First-principles data

compound & space group & case & method & remark & E_form [eV] \\
\hline
SrSn2Te3 & Pmc21 & neutral Te-on-Sn antisite (6-fold site), 24-atom cell, from the pure elements & DFT-HSE06 & doubtful: it includes the strain energy of another functional's geometry & 1.59 \\
Ti9ZnIn2 & P4/mmm, #123 & neutral Zn_{Ti} (site 2 of 4), 24-atom cell, from the pure elements & PET-OMAD-S (machine-learned potential) & - & 0.10 \\
Ti3Pt4Si4 & C2/m, #12 & neutral Pt_{Ti} (13-fold site), 33-atom cell, from the pure elements & r2SCAN+SOC & doubtful: it includes the strain energy of another functional's geometry & 1.75 \\
In5Al3As8 & Pm, #6 & neutral V_{As} (site 8 of 8), 32-atom cell, from the pure elements & r2SCAN+D3(BJ) & doubtful: it includes the strain energy of another functional's geometry & 3.33 \\
Pt2Ni3Al5 & P4/mmm & neutral Pt-on-Al antisite (site 3 of 3), 40-atom cell, from the pure elements & PET-OMat-S (machine-learned potential) & - & 0.42 \\
Ga3AlAs4 & R3m, #160 & neutral Ga_{Al} (site 2 of 2), 48-atom cell, from the pure elements & DFT (LDA) & doubtful: it includes the strain energy of another functional's geometry & 0.31 \\
Ca6ZrSe8 & Fm-3m & neutral Ca interstitial, 30-atom cell, from the pure elements & DFT-r2SCAN & - & -1.79 \\
Mn2Pt9Sn & P4/mmm, #123 & neutral Sn_{Mn}, 24-atom cell, from the pure elements & DFT-r2SCAN & - & 0.64 \\